Computed values

Sc3HfCo8 (space group R3m, rhombohedral) by r²SCAN => magnetisation 0.59 T, spin polarisation at Fermi level -43 %
NbMn2 (space group Fd-3m, cubic) by r²SCAN => electrons per atom (filled shells, Nb 4d) 4.4, band centre from the Fermi level (filled shells, Nb 4d) -1.89 eV, electrons per atom (filled shells, Mn 3d) 5.7, band centre from the Fermi level (filled shells, Mn 3d) -2.87 eV
CsAgSiF6 (space group P312, trigonal) by r²SCAN => hole mass (in the ab plane) 20 m_e
V3Cr2Pd (space group P4/mmm) by r²SCAN => permittivity at 633 nm (ε1) 6.3, permittivity at 633 nm (ε2) 25
In(OH)3 (space group R-3, rhombohedral) by r²SCAN => electrons per atom (filled shells, H 1s) 0.3, band centre from the valence band top (filled shells, H 1s) -5.04 eV
ZrPd6Ga (space group P4/mmm, tetragonal) by r²SCAN => shear modulus 68.5 GPa, Young's modulus 182 GPa, Poisson ratio 0.33, density 10.8 g/cm³, hydrostatic bulk modulus 179 GPa, universal anisotropy index 0.62
Mg4Ag5In (space group P4/mmm) by r²SCAN => volume 18 Å³ per atom
Ca2Cu4GaSi3 (space group P-4m2, tetragonal) by r²SCAN => electrons per atom (filled shells, Cu 3d) 9.7, band centre from the Fermi level (filled shells, Cu 3d) -3.67 eV, electrons per atom (filled shells, Ga 4s) 1.3, band centre from the Fermi level (filled shells, Ga 4s) -6.60 eV, electrons per atom (filled shells, Ga 4p) 2.6, band centre from the Fermi level (filled shells, Ga 4p) -3.42 eV